Simulation summary

Q: What does DFT (r2SCAN) give for Rb2KInH6 (No. 225)?
A: The average Rb Bader charge is 0.82 e, the average K Bader charge is 0.76 e, the average In Bader charge is 1.23 e and the average H Bader charge is -0.60 e.

Q: What does DFT (r2SCAN) give for Ca3Pt3Ga8 (C2/m)?
A: The average Ca Bader charge is 1.37 e, the average Pt Bader charge is -1.47 e and the average Ga Bader charge is 0.04 e.

Task: estimate the DFT (r2SCAN) result for LaFeAl9 (P63/mmc).
Answer: average La Bader charge 1.38 e, average Fe Bader charge -5.03 e and average Al Bader charge 0.41 e

Task: estimate the DFT (r2SCAN) result for Y2MgCBi (No. 123).
Answer: average Y Bader charge 1.61 e, average Mg Bader charge 1.55 e, average C Bader charge -2.67 e and average Bi Bader charge -2.10 e